formula  symmetry  functional  elastic Debye temperature [K]
Ga2Al3BN2As4  Cm  PET-MAD-S 1.6 (machine-learned potential)  419.3
InAl5P6  C222  PET-OMat-S+D3(BJ) (machine-learned potential)  470.6
BaSrLu2Se6  Cm  DFT (PBEsol)  170.9
ordered Sn0.5Si0.5O2  Cmmm  DFT (PBEsol)  721.5
YNi4Ge  Cmmm  hybrid DFT (HSE06)  409.3
ordered Li2S0.5Se0.5  P4/mmm  DFT-LDA  473.0
AgInZrSe3  P21/m  PET-MAD-S 1.6 (machine-learned potential)  169.9
MoAs (molybdenum monoarsenide)  P-6m2  DFT (r2SCAN)  478.5
SrPdSb  P-6m2  hybrid DFT (HSE06)  181.5
ordered Sc0.4In0.6N  Imm2  DFT (PBEsol)  394.8
Be2Pb2P3Sb  C2  DFT (PBEsol)  284.2
ordered Cd0.6Zn0.4S0.8Te0.2  Imm2  SevenNet-l3i5 (machine-learned potential)  221.0
B5PAs2Sb2  Imm2  PET-OMat-S (machine-learned potential)  575.2
LaYSeS  R3m  DFT (PBEsol)  303.2
CsLiMgS2  I-4m2  DFT (PBEsol)  272.9
CaLa2Zn  P4mm  DFT (PBEsol)  207.7
Cu2HgSnSeTe3  Cm  DFT (PBEsol)  187.8
Cu2ZnI4  I-42m  DFT (PBEsol)  162.5
TiRuCu2  P4/mmm  DFT (PBEsol)  441.3
BaAs2B2O7  R32  DFT (r2SCAN)  462.3
CaAu2In  P4/mmm  vdW-DF-cx  198.2
Mg4CdTe5  R3m  DFT (PBEsol)  176.3
K4Pb2S2TeSe  Pm  PET-OMAD-S (machine-learned potential)  120.6
CsAlBiH  P3m1  DFT (PBEsol)  178.0